Computed values

Sr₂IrBiN (#123) / r²SCAN+rVV10 / CIELAB lightness 74 / CIELAB a* 1 / CIELAB b* 6 / C* 6
Fe₃OF₅ (#65) / DFT-HSE06 / calculated Eg^dir 1.59 eV